First-principles data

DFT (LDA) run on GaSSb3Se3Te2, atomically thin sheet (remark: doubtful: it includes the strain energy of another functional's geometry) finished: ΔE_mix vs. isostructural 2D Sb3GaSe4Te2 and 2D Sb3GaS4Te2 = -6.529 meV atom⁻¹